First-principles data

formula & case & functional & remark & result \\
\hline
a free-standing (001) film of 8 cation layers cut from monoclinic (P21/c) HfO2 & with 2 H2O taken up on each face per 26 Å² cell & r2SCAN+rVV10 & not checked against measurements & average surface M–O_2c bond length 2.04 angstrom; average Bader charge of 2-fold coordinated surface O -1.28 e; average surface M–O_3c bond length 2.09 angstrom; average Bader charge of 3-fold coordinated surface O -1.30 e; average surface M–O_4c bond length 2.20 angstrom; average Bader charge of 4-fold coordinated surface O -1.34 e \\
Er-doped rocksalt GaN with 16.7% of the cation sites substituted & zero external stress, random alloy modelled by one Ga$_{40}$Er$_{8}$N$_{48}$ SQS & PBEsol & not checked against measurements & a-axis lattice parameter 4.404 angstrom \\